At the r²SCAN with spin–orbit coupling level, WTaAgO6 in R3 shows a spin-orbit-induced spin splitting in the valence band of 25 meV, a spin-orbit split-off energy of the conduction band of 0.48 eV, a conduction-band spin splitting Δ_c of 32 meV and a spin-splitting parameter α of the conduction band of 0.34 eV Å.
According to r²SCAN, Sn2AlAu3 in Pm has an average Bader volume per Au atom of 24.1 Å3, an average Bader volume per Al atom of 7.9 Å3 and an average Bader volume per Sn atom of 21.0 Å3.